BiSbSeS2, 2D sheet
functional: PBE+D3(BJ)
remark: doubtful: it includes the strain energy of another functional's geometry
E_mix (reference: BiSbS3 and BiSbSe3 sheets of the same type): 4.317 meV atom⁻¹

Bi3Sb3Se8S, 2D sheet
functional: HSE06
remark: doubtful: it includes the strain energy of another functional's geometry
E_mix (reference: BiSbS3 and BiSbSe3 sheets of the same type): -0.25 meV atom⁻¹

Bi2Sb2Se3S3, 2D sheet
functional: GGA-PBE
E_mix (reference: BiSbS3 and BiSbSe3 sheets of the same type): 11.40 meV atom⁻¹

Bi3Sb3Se5S4, sheet
functional: PBE+D3(BJ)
remark: doubtful: it includes the strain energy of another functional's geometry
E_mix (reference: BiSbS3 and BiSbSe3 sheets of the same type): -2.624 meV atom⁻¹